First-principles data

Task: estimate the r²SCAN+rVV10 result for a restructured bare (001) surface of monoclinic HfO₂ following uptake of 2.8 HBr per nm² (1.05 nm² cell) (remark: from a provisional projection).
Answer: back-bond strength as mean ICOHP before modification, O–Hf bonds that stay intact at surface O bonding to 1 added H -6.96 eV and bond-averaged ICOHP for intact back bonds from surface O with 1 added H to neighboring Hf, after modification -4.59 eV